Task: estimate the DFT-LDA result for neutral H in an interstitial position (H_i) in triclinic Ag7Al in P-1, No. 2 (24-atom cell, Ag-rich growth conditions) (remark: doubtful: it includes the strain energy of another functional's geometry).
Answer: defect formation enthalpy ΔHf 0.27 eV

Q: What does r²SCAN+SOC give for a neutral Ti monovacancy (V_Ti) in tetragonal Ti2NbGe2 in P4/mbm, No. 127 (supercell size: 40 atoms, reference: pure elements)?
A: The defect formation enthalpy ΔHf is 3.22 eV.

Q: What does DFT (PBEsol) give for a neutral Sc monovacancy (V_Sc) in cubic Ba2ScFeO6 in Fm-3m, No. 225 (supercell size: 40 atoms, reference: pure elements) (remark: not the ground state; doubtful: the cell isn't fully relaxed)?
A: The defect formation enthalpy ΔHf is 11.64 eV.

Q: What does rMS-RPBEl give for a neutral Se vacancy (next to 2 Cd, 1 Hg and 1 Zn) in Cd3HgZn2Se6 in Cm (36-atom cell, from the pure elements) (remark: doubtful: it includes the strain energy of another functional's geometry)?
A: The defect formation enthalpy ΔHf is 1.52 eV.

Q: What does DFT-LDA give for a neutral Mg monovacancy (V_Mg) in tetragonal Ba2SrMgO in P4/mmm, No. 123 (supercell size: 30 atoms, reference: pure elements) (remark: doubtful: it includes the strain energy of another functional's geometry)?
A: The defect formation enthalpy ΔHf is 1.82 eV.

Task: estimate the HSE06 hybrid DFT result for neutral O in an interstitial position (O_i) in tetragonal Ga4PAs2Sb in P-42m, No. 111 (supercell size: 32 atoms, reference: pure elements).
Answer: defect formation enthalpy ΔHf -1.59 eV

Q: What does r2SCAN meta-GGA give for a neutral Si-on-Pt antisite (4-fold site) in Y2MnPt3Si4 in P-4m2 (30-atom cell, from the pure elements)?
A: The defect formation enthalpy ΔHf is 0.10 eV.

Task: estimate the r2SCAN meta-GGA result for a neutral Te monovacancy (V_Te) (next to 3 Pb and 3 Sn) in monoclinic Pb3CdSn2Te6 in Pm, No. 6 (supercell size: 24 atoms, reference: pure elements).
Answer: defect formation enthalpy ΔHf 2.16 eV